Computed values

PET-MAD-S 1.6 (machine-learned potential) run on ordered W0.5Mo0.5O3 (P21/m), biaxially strained by +2% in the (001) plane finished: energy relative to the unstrained cell = 8.099 meV/atom, mean in-plane stress, positive in tension = 4.545 GPa
DFT (LDA) run on ordered HgS0.5Te0.5 (P3m1), biaxially strained by +1% in the (0001) plane finished: energy relative to the unstrained cell = 1.424 meV/atom, mean in-plane stress, positive in tension = 0.810 GPa
rev-vdW-DF2 run on ordered MoSe0.5Te1.5 (Imm2), biaxially strained by +1% in the (010) plane finished: energy relative to the unstrained cell = 2.322 meV/atom, mean in-plane stress, positive in tension = 1.552 GPa
Stillinger-Weber (force field) run on CdSSeZn (P3m1), -1.2% uniaxial strain parallel to [0001] finished: energy relative to the unstrained cell = 1.095 meV/atom, uniaxial stress, positive in tension = -1.232 GPa
DFT-PBEsol run on ordered Sn0.0625Ge0.0625Si0.875 (P-42m), -1.5% uniaxial strain parallel to [100] finished: energy relative to the unstrained cell = 1.622 meV/atom, uniaxial stress, positive in tension = -1.615 GPa
PET-OMAD-S (machine-learned potential) run on Al2InN4Sc (I-4), biaxially strained by -2% in the (001) plane finished: energy relative to the unstrained cell = 5.838 meV/atom, mean in-plane stress, positive in tension = -3.831 GPa
PBE+D3(BJ) run on MgZnGe2O6 (R3), -2.4% uniaxial strain along [11-20], other dimensions held finished: energy relative to the unstrained cell = 6.349 meV/atom, uniaxial stress, positive in tension = -8.392 GPa
PET-OMat-S (machine-learned potential) run on WC-type niobium nitride (P-6m2), biaxially strained by +1.2% in the (10-10) plane finished: energy relative to the unstrained cell = 7.100 meV/atom, mean in-plane stress, positive in tension = 8.251 GPa
DFT-PBE run on Al2PSb (R3m), +0.8% biaxial strain in the (0001) plane finished: energy relative to the unstrained cell = 1.347 meV/atom, mean in-plane stress, positive in tension = 1.048 GPa
DFT-PBEsol run on CdMgO6Zn4 (P3m1), uniaxial strain ∥ [1-100]: +1.5%, transverse dimensions constant finished: energy relative to the unstrained cell = 1.483 meV/atom, uniaxial stress, positive in tension = 2.638 GPa
PET-OMat-S+D3(BJ) (machine-learned potential) run on ordered InP0.5As0.5 (P3m1), biaxially strained by +1% in the (0001) plane finished: energy relative to the unstrained cell = 2.046 meV/atom, mean in-plane stress, positive in tension = 1.192 GPa
DFT-PBE run on Pb3S2Se2Sn (Pmmm), -3% uniaxial strain parallel to [100] finished: energy relative to the unstrained cell = 4.748 meV/atom, uniaxial stress, positive in tension = -1.773 GPa
DFT-r2SCAN run on Hg2S3TeZn2 (P3m1), [1-100]–[0001] shear strain: +6.75% finished: energy relative to the unstrained cell = 5.466 meV/atom, shear stress = 1.083 GPa
DFT-PBE run on hafnium silicate (F-43m), biaxially strained by -1% in the (001) plane finished: energy relative to the unstrained cell = 1.142 meV/atom, mean in-plane stress, positive in tension = -0.753 GPa
PET-OMAD-S (machine-learned potential) run on N8Nb4Ta3Zr (P3m1), biaxially strained by +0.75% in the (0001) plane finished: energy relative to the unstrained cell = 1.999 meV/atom, mean in-plane stress, positive in tension = 4.001 GPa
SCAN run on sodium telluride (Fm-3m), uniaxial strain ∥ [111]: +2.4%, transverse dimensions constant (remark: doubtful: the cell may not be fully relaxed) finished: energy relative to the unstrained cell = 4.088 meV/atom, uniaxial stress, positive in tension = 0.936 GPa
DFT-PBE run on Mg4O7Zn3 (R3m), biaxially strained by -0.5% in the (0001) plane finished: energy relative to the unstrained cell = 0.593 meV/atom, mean in-plane stress, positive in tension = -1.913 GPa
PET-OMat-S (machine-learned potential) run on tungsten trioxide (Pbca), +1% uniaxial strain parallel to [001] (remark: doubtful) finished: energy relative to the unstrained cell = 1.354 meV/atom, uniaxial stress, positive in tension = 2.456 GPa
GFN1-xTB (tight binding) run on indium phosphide, biaxially strained by +1.2% in the (001) plane finished: energy relative to the unstrained cell = 1.817 meV/atom, mean in-plane stress, positive in tension = 0.908 GPa
MACE-MPA-0 (machine-learned potential) run on GeMn5NiSn (Amm2), uniaxial strain ∥ [001]: -1.5%, transverse dimensions constant finished: energy relative to the unstrained cell = 1.608 meV/atom, uniaxial stress, positive in tension = -2.592 GPa
MACE-MPA-0 (machine-learned potential) run on Sn2GeSiO8 (Cmmm), -1% biaxial strain in the (010) plane finished: energy relative to the unstrained cell = 4.229 meV/atom, mean in-plane stress, positive in tension = -6.513 GPa
MACE-MPA-0 (machine-learned potential) run on AlAsC2Ti4 (P-6m2), +1% uniaxial strain parallel to [1-100] finished: energy relative to the unstrained cell = 0.896 meV/atom, uniaxial stress, positive in tension = 2.132 GPa
DFT-PBEsol run on CdI2, sheet, +2.25% biaxial strain in its plane finished: energy relative to the unstrained cell = 5.599 meV/atom, mean in-plane stress, positive in tension = 0.743 N/m
rigid-ion Morse (force field) run on ordered Mg0.6Zn0.4O (R-3m), -2% uniaxial strain parallel to [1-100] finished: energy relative to the unstrained cell = 3.223 meV/atom, uniaxial stress, positive in tension = -5.551 GPa
rev-vdW-DF2 run on layered hexagonal aluminum nitride (P63/mmc), biaxially strained by -0.75% in the (10-10) plane finished: energy relative to the unstrained cell = 1.080 meV/atom, mean in-plane stress, positive in tension = -2.346 GPa
DFT-PBEsol run on disilicon dinitride oxide (Cmc21), biaxially strained by -1% in the (001) plane finished: energy relative to the unstrained cell = 2.575 meV/atom, mean in-plane stress, positive in tension = -3.028 GPa
DFT-r2SCAN run on silicon dicarbide (P-3m1), biaxially strained by -0.5% in the (0001) plane finished: energy relative to the unstrained cell = 0.990 meV/atom, mean in-plane stress, positive in tension = -3.061 GPa
DFT-PBE run on Mo4Nb3TaW4 (Cm), -1.5% uniaxial strain parallel to [100] finished: energy relative to the unstrained cell = 3.171 meV/atom, uniaxial stress, positive in tension = -4.200 GPa
rev-vdW-DF2 run on SnSb2Te4 (R-3m), +1.6% biaxial strain in the (0001) plane, other dimensions held finished: energy relative to the unstrained cell = 4.676 meV/atom, mean in-plane stress, positive in tension = 1.395 GPa
MACE-MPA-0 (machine-learned potential) run on As2GaIn3P2 (Cm), biaxially strained by -0.8% in the (010) plane finished: energy relative to the unstrained cell = 1.224 meV/atom, mean in-plane stress, positive in tension = -0.929 GPa
PBE+D3(BJ) run on cubic indium nitride, biaxially strained by -3% in the (001) plane, cell otherwise fixed finished: energy relative to the unstrained cell = 26.03 meV/atom, mean in-plane stress, positive in tension = -9.361 GPa
DFT-PBE run on molybdenum dibromide dioxide, two-dimensional (2D) nanosheet, +0.5% in-plane biaxial strain finished: energy relative to the unstrained cell = 0.150 meV/atom, mean in-plane stress, positive in tension = 0.263 N/m